compound & symmetry & case & functional & remark & result \\
\hline
CuCl$_2$(001) slab & - & reaction Cu* + 2 Cl* + SMe2(g) → Cu vacancy + CuCl2(SMe2)(g) at a top Cu atom (originally bonded to 4 Cl), surface unit cell of 1.67 nm² & RPBE//r2SCAN+rVV10 & not checked against measurements; a lower magnetic state may exist; its electronic state is in doubt & ΔE$_{overall}$ per atom removed 0.42 eV \\
orthorhombic RhSi & Pnma & $\mathrm{Ta_{Si}}$ & DFT-r2SCAN & - & QTAIM atomic charge q(Ta) 1.58 e; magnetic moment on the Ta atom 0 μ_B; relaxation volume ΔV$_{rel}$ 8.8 Å3; closest Ta-Rh contact 2.46 Å; closest Ta-Si contact 2.77 Å \\
layered hexagonal (held flat) GaN with Ca on 8.33% of the cation sites and Ti on 8.33% of the cation sites & - & clamped to the wurtzite phase's (0001) plane at +2% biaxial strain, one quasi-random Ga40Ca4Ti4N48 cell & DFT (LDA) & not checked against measurements & a-axis lattice parameter 3.276 Å; unit-cell edge c 4.729 Å \\
amorphous indium gallium zinc oxide with an atomic ratio of In:Ga:Zn = 10:1:1 & - & O atom (bonded to 4 In; 3.48 Å from the defect) at interstitial H (charge +1; as a hydroxyl; nearest metals In at 2.7 Å, In at 2.7 Å, In at 2.7 Å, In at 3.2 Å and In at 3.2 Å) & DFT-r2SCAN & not checked against measurements; a learned potential made the glass; the structure isn't a minimum in HSE06; without the cell's charged background, about 0.2 eV higher per unit of positive charge; with the core hole its sign may differ & initial-state O 1s core-level shift (CLS) from the mean O binding energy in the defect-free film 0.23 eV; defect-induced initial-state shift in the O 1s binding energy of the same atom 0.13 eV \\
isolated W adatom on Cu(111) whose top layer contains Ru at a fraction of 1/4 & - & - & transition-state theory on r2SCAN+rVV10 & not checked against measurements; the adatom is metastable, as it's lower once it enters or rearranges the surface; the slab's magnetism may be an artefact; the added element's arrangement is assumed; the prefactor is assumed, and may be tenfold off & exchange rate per path with a surface atom at 25 °C 0.00037 s⁻¹; exchange rate per path with a surface atom at 100 °C 0.84 s⁻¹; exchange rate per path with a surface atom at 250 °C 6200 s⁻¹; exchange rate per path with a surface atom at 400 °C 910000 s⁻¹ \\
bilayer of boron phosphide on MoSSe (Se-Mo-S from the bottom) in AbA Ba stacking & - & stacking sequence read from the bottom up, capital letters denote anions, lattice-matched by strain & HSE06 on r2SCAN+rVV10 geometries & not checked against measurements & K-point valence band edge referenced to the upper vacuum level -5.490 eV; layer-projected weight of the valence band maximum (VBM) on layer 1 from the bottom 1 %; layer-projected weight of the valence band maximum (VBM) on layer 2 from the bottom 99 %; E$_{CBM}$(K) − E$_{vac}$ (top side) -4.212 eV; CBM weight on layer 1 from the bottom 100 %; CBM weight on layer 2 from the bottom 0.00 % \\
SiBr$_2$Cl$_2$* → SiBr$_2$Cl* + Cl* elementary reaction on Si-terminated ZrSi$_2$ ((021) facet, axes c < a < b) & - & - & RPBE//rev-vdW-DF2 & DFT didn't follow the whole path; the reactant is unbound in this method, so this means little & activation energy (E$_a$) relative to the adsorbed reactant state 0.53 eV \\
gaseous SnCl2(OH2) & - & name: aquadichlorotin & binary-encounter-Bethe (BEB) theory on G0W0 levels//ωB97X-D3(BJ) & not checked against measurements & total ionisation cross section σ$_{ion}$ for 70 eV electrons 13.7 Å²; total ionisation cross section σ$_{ion}$ for 100 eV electrons 13.0 Å²; total ionisation cross section σ$_{ion}$ for 200 eV electrons 9.92 Å²; total ionisation cross section σ$_{ion}$ for 500 eV electrons 5.66 Å²; total ionisation cross section σ$_{ion}$ for 1000 eV electrons 3.39 Å² \\
BH$_3$ on Rh(111) with 2.5 Me-amd nm⁻² preadsorbed & - & 1.57 nm² cell, Me-amd: N,N'-dimethylacetamidinate & rev-vdW-DF2 & - & net adsorbate charge (Bader partitioning of the electron density) -0.16 e; ΔΦ (after minus before adsorption) 0.01 eV; largest harmonic frequency of the adsorbed species 1969 cm-1 \\
CuAl2 & I4/mcm & Mn-C pair (Mn on Cu's site and interstitial C), θ phase structure, 96-site supercell & DFT-r2SCAN & not checked against measurements; the functionals find different magnetic states; only an order of magnitude, with no vibrational entropy & log₁₀ K$_{pair}$ at 100 °C (dilute-limit equilibrium ratio of pair concentration to the product of isolated-solute concentrations, all per host atom) 6.9; log₁₀ K$_{pair}$ at 400 °C (dilute-limit equilibrium ratio of pair concentration to the product of isolated-solute concentrations, all per host atom) 4.3 \\
gas-phase ion-pair formation e⁻ + Cr(CO)5(CNMe) → Cr(CO)4(CNMe)⁻ + CO⁺ + e⁻ & - & CNMe: methyl isocyanide & PBE0-D3(BJ)//ωB97X-D3(BJ) & not checked against measurements & thermodynamic threshold (T = 0 K) 14.16 eV \\
the aqueous conversion of [WF(OH)3(H2O)2] (distorted octahedral, triplet) to [WF(OH)3(H2O)] (trigonal bipyramidal, triplet) & - & balanced by liquid water & r2SCAN-D4/SMD//B3LYP-D4 with no outer waters & not checked against measurements & standard free energy change ΔG° at 25 °C 0.9 kJ/mol \\
pristine molybdenum (110) substrate & - & surface Mo atom (bonded to 10 Mo, and to O of the adsorbate; 0.2 Å above the adsorbate-free surface's top heavy atom) beside intact adsorbed Hf(MeCp)2Me(OMe), adsorbate coverage of 0.65 per nm² & RPBE ΔSCF on r2SCAN+rVV10 geometries & its lab check passed, but had no case like this; partly dissociated, with a bond stretched by over 18%; at best metastable, as a reacted form is lower & Mo 3d5/2 binding energy (referenced to the Fermi level, calibrated to one measured line) 227.98 eV; Mo 3d5/2 binding energy shift relative to the substrate peak 0.09 eV \\
gas-phase dissociation Ni(OH)(hfac)⁺ → Ni(OH) + hfac⁺ (rearranged) & - & hfac: hexafluoroacetylacetonato & ωB97M-V//ωB97X-D3(BJ) & not checked against measurements; a ground state's spin is unsure; spin-contaminated & ΔE of dissociation at 0 K 4.59 eV \\
bare a-Al$_2$O$_3$ & - & etch step *AlCl + HCl(g) → *AlCl-Cl + H (on 1 Cl) (HCl splitting its H-Cl bond; once the site has reacted with 1 HCl), site Al initially bonded to O (1.71 Å), O (1.79 Å), O (1.82 Å) and Cl (2.11 Å), 1.11 nm² cell & r2SCAN+rVV10 & one patch of a glass that a learned potential made & calculated band gap of the thin slab before the reaction step, including surface states 4.39 eV; calculated band gap of the thin slab at the transition state, including surface states 4.34 eV \\
alpha-quartz SiO$_2$ & P3$_2$21 & ($\mathrm{C_{Si}}$–$\mathrm{F_{O}}$) defect complex, total magnetic moment 1 μB for q = 0 and 0 μB for q = -1, metastable configuration at q = -1 & HISS & it has rearranged away from the named sites; such values missed their lab check & emission linewidth at 0 K for hole capture by the -1 charge state 0.84 eV \\
bare Ni(111) & - & ordered monolayer of the alcohol C10H5F17O (R-OH → RO* + ½ H2, R = 1H,1H,2H,2H-perfluorodecyl), 3.21 molecules per nm², 1 per cell & rev-vdW-DF2 & - & total number of gauche linkages in the tails 0 per cell; mean count of surface attachment bonds 3 per molecule; average O–Ni bond length (molecule–surface) 1.96 Å \\
amorphous InZnO_x (In/Zn = 1/1) & - & O atom (neighbours Zn at 1.90 Å (which has 4 O), Zn at 1.95 Å (4 O), Zn at 1.99 Å (4 O), In at 2.25 Å (5 O); 2.86 Å from the defect) at interstitial H (charge -1; as H on metal; nearest metals In at 1.8 Å, In at 2.7 Å, Zn at 2.9 Å, In at 2.9 Å and Zn at 3.5 Å) & LAK ΔSCF on r2SCAN geometries & not checked against measurements; a learned potential made the glass; the structure isn't a minimum in HSE06; usually not the lowest form at this charge; without the cell's charged background, about 0.2 eV higher per unit of positive charge & E$_B$(O 1s) − ⟨E$_B$(O 1s, defect-free film)⟩ -0.09 eV \\
Al(CH$_3$O)(N(CH$_3$)$_2$) adsorbed on Al-terminated D0₂₃-ZrAl$_3$(110) & - & - & optB88-vdW//rev-vdW-DF2 & the same calculation in rev-vdW-DF2 missed its lab check & E$_{form}$ (ref. Al(s), CH$_4$(g), NH$_3$(g), H$_2$O(g), H$_2$(g)) -0.17 eV \\
cassiterite (SnO$_2$) & - & $\mathrm{In_{Sn}}$, total spin moment of 1 μB in the 0 charge state and 0 μB in the -1 charge state & DFT-HSE06 & - & acceptor level (0/-1) above E$_v$ 0.54 eV; acceptor level (0/-1) below E$_c$ 2.33 eV \\
monoclinic HfO2 & P21/c & Sr on Hf's site next to interstitial F, charge -3, atom: F with 3 Hf at 2.21 to 2.82 Å, 7 O at 2.36 to 2.75 Å and 1 Sr at 2.48 Å, part of the defect & PBEsol ΔSCF on r2SCAN geometries & such values missed their lab check, which had only other elements & F 1s core-level binding energy shift relative to substitutional F on the O site in charge state +1 -2.31 eV \\
wurtzite AlN & P6$_3$mc & ($\mathrm{B_{Al}}$–$\mathrm{Be_{Al}}$) defect complex, charge 0, spin 1/2, about C1 symmetry, nucleus: Al with 4 N at 1.88 to 1.93 Å, 4.3 Å from the atom with the most spin & DFT-HSE06 & the isotropic part lacks core polarization & a$_{iso}$(²⁷Al) 11.8 MHz; ²⁷Al anisotropic hyperfine constant b (A∥ = a + 2b) 2.71 MHz \\
phosphosilicate glass (PSG) with P:Si = 1:8 (Si$_{32}$P$_4$O$_{74}$ model) & - & reaction P-O + HBr → P-Br + H-O of one molecule with one P-O bond, local environment of one typical 1.56 Å bond: 4 O around the attacked P, 1 P and 1 Si around the departing O, with a 127° bond angle at the latter & PBE0-D3(BJ) on r2SCAN+rVV10 geometries & not checked against measurements; the glass is a bond-switching model & ΔE(free molecule + empty glass → pre-reaction complex) -0.23 eV \\
zinc-blende CdTe & - & $\mathrm{As_{Cd}}$ & DFT-HSE06 & a lower state may be missing & zero-phonon energy for hole capture at a centre of charge 0 1.25 eV; Franck-Condon shift d$_{FC}$ for capture of a hole by a center of charge 0 0.79 eV; ⟨ħω⟩ (h⁺ capture, initial q = 0) 11 meV; lower bound on the Huang–Rhys factor S for hole capture in charge state 0 70.6; classical energy barrier for hole capture by multiphonon emission at charge 0 0.07 eV \\
a-InGaZnO$_4$ (cooling rate 3 K/ps) & - & Zn atom (bonded to 5 O; 3.76 Å from the defect) at an O vacancy with one H 3.4 Å away (charge -1; as H on metal; the missing O was bonded to 2 Ga and 2 Zn; the metals nearest to the vacant site are Zn at 1.3 Å, Zn at 1.6 Å, Ga at 2.3 Å, In at 2.8 Å and Ga at 3.2 Å) & LAK on r2SCAN geometries & such values missed their lab check; a learned potential made the glass; it may ionize in a larger cell; metals trap two of the electrons, and in HSE06 such forms are almost never as stable as charge +1 & QCC C_Q for Zn-67 13.0 MHz \\
amorphous In-Ga-Zn oxide (In:Ga:Zn = 3:1:1) & - & Zn atom (bonded to 4 O; 3.73 Å from the defect) at an O vacancy holding one H (charge +1; as H on metal; the missing O was bonded to 1 In and 2 Ga; nearest metals Ga at 1.9 Å, Ga at 2.2 Å, In at 2.8 Å, In at 3.4 Å and In at 3.5 Å) & DFT-r2SCAN & not checked against measurements; a learned potential made the glass; without the cell's charged background, about 0.2 eV higher per unit of positive charge; with the core hole its sign may differ & initial-state Zn 1s core-level shift (CLS) from the mean Zn binding energy in the defect-free film -0.21 eV; defect-induced initial-state shift in the Zn 1s binding energy of the same atom 0.04 eV \\
Al(CH$_2$CHCH$_2$)(C$_2$H$_5$)$_2$* → Al(C$_2$H$_5$)$_2$* + CH$_2$CHCH$_2$* on Al-terminated Ni$_2$Al$_3$(10$\bar{1}$1) & - & - & harmonic transition-state theory on optB88-vdW//rev-vdW-DF2 & the same calculation in rev-vdW-DF2 missed its lab check on barriers & log10(k$_1$/s⁻¹), forward step, T = 200 °C 12.6; log10(k$_1$/s⁻¹), forward step, T = 300 °C 12.7; log10(k$_1$/s⁻¹), forward step, T = 400 °C 12.7; log10 of the backward rate constant in site⁻¹ s⁻¹ at 300 °C and unit coverages 8.8; log10 of the reaction probability per gas-surface collision at 300 °C 0.0 \\
zinc-blende GaAs & F-43m & As on Ga's site next to Te on As's site, charge 0, spin 1/2, about C3v symmetry, nucleus: Ga with 4 As at 2.45 to 2.46 Å, 8.11 Å from the atom with the most spin, mean of 6 alike & PBEsol on HSE06 geometries & the isotropic part lacks core polarization & A$_{iso}$(⁶⁹Ga) 75.6 MHz; ⁶⁹Ga anisotropic hyperfine parameter b (A∥ = a + 2b) 0.96 MHz \\
bare InP(110) & - & Si atom (bonded to N and 3 C; one of 2 alike) of intact adsorbed SiMe3(NHSiMe3), coverage 0.68 per nm² & r2SCAN ΔSCF on r2SCAN+rVV10 geometries & not checked against measurements & ΔE$_B$(Si 2p3/2) vs. gas-phase SiMe3(NHSiMe3) Si bonded to N and 3 C 0.20 eV; initial-state part of the Si 2p3/2 shift (relative to Si bonded to N and 3 C in gaseous SiMe3(NHSiMe3)) 1.57 eV; final-state (screening) part of the Si 2p3/2 shift (relative to Si bonded to N and 3 C in gaseous SiMe3(NHSiMe3)) -1.37 eV \\
S on Si's site with added H near the interface of pseudomorphic Si0.75Ge0.25 on Si(001) & - & d$_{int}$ = 3.3 Å (in Si$_{0.75}$Ge$_{0.25}$, from interface #1) & DFT-r2SCAN & one site in one model; this method missed its lab check & length of the Si-H bond, charge +1 1.467 Å; harmonic ν(Si-H) at charge state +1 2287 cm-1; anharmonic ν(Si-H), q = +1 2205 cm-1; harmonic Si-D bond-stretching wavenumber, charge state q = +1 1645 cm-1; Si-D local vibrational mode (LVM) frequency with anharmonic correction, charge state +1 1603 cm-1 \\
amorphous indium gallium zinc oxide with an atomic ratio of In:Ga:Zn = 1:2:1 & - & O atom (bonded to 2 In and 2 Ga; 2.67 Å from the defect) at interstitial H (charge -1; as a hydroxyl; nearest metals In at 2.6 Å, In at 2.6 Å, Ga at 2.7 Å, Ga at 2.8 Å and Ga at 3.0 Å) & DFT-r2SCAN & not checked against measurements; a learned potential made the glass; metals trap two of the electrons, and in HSE06 such forms are almost never as stable as charge +1; includes a lasting rearrangement of the glass; without the cell's charged background, about 0.2 eV higher per unit of positive charge; with the core hole its sign may differ & initial-state O 1s core-level shift (CLS) from the mean O binding energy in the defect-free film 0.25 eV; defect-induced initial-state shift in the O 1s binding energy of the same atom -0.10 eV \\
anatase TiO2 & I41/amd & vacancy of Ti, net spin 1 μB at charge -1 and 0 μB at charge -2, in a metastable form at charge -2 & HISS & one charge is never the lowest (negative U); the host also self-traps holes; such barriers missed their lab check, and real ones can be far lower & hole capture barrier from Marcus theory (initial charge state -2) 0.22 eV \\